With HSE06 (relaxed in HSE06), we obtain for interstitial hydrogen in low-density amorphous InGaZnO$_{4}$ (5.24 g/cm³) (168-atom sample no. 6, Fermi level at the conduction band minimum, against ½H2) (remark: a learned potential made the glass; not checked against measurements; includes a lasting rearrangement of the glass) an E$_{form}$ at the most stable site (OH beside 2 trapped e⁻, q = -1) of -0.22 eV.